BEEF-vdW, on RPBE's structures run on Pt3Ge2 (space group Cmcm), (110) surface finished: E_ads of CO (BEEF-vdW) = -0.75 eV
r2SCAN run on orthorhombic Ta4TiB6 (space group Cmmm) finished: total magnetic moment per atom = 0.00 Bohr magnetons per atom
r2SCAN run on orthorhombic MnCoSi (space group Pnma) finished: bulk resistivity times mean free path, ρ0λ = 29.8 10⁻¹⁶ Ω m², minimum ρλ over the transport axes = 26.8 10⁻¹⁶ Ω m², worst-axis ρλ product = 36.2 10⁻¹⁶ Ω m², current spin polarization (I_maj − I_min)/(I_maj + I_min) = 89 %
r2SCAN run on monoclinic AuSO2AsF6 (space group P21/c) finished: total magnetic moment per atom = 0.00 Bohr magnetons per atom